First-principles data

According to RPBE//r²SCAN+rVV10, trimethoxy(propyl)silane adsorbed on bare C54-TiSi2(001) (1.57 nm² cell) (remark: not checked against measurements; a lower, reacted state exists; includes a rearrangement of the surface; the slab has a lower form) has an E_ads of the molecule (negative = bound) of 0.22 eV.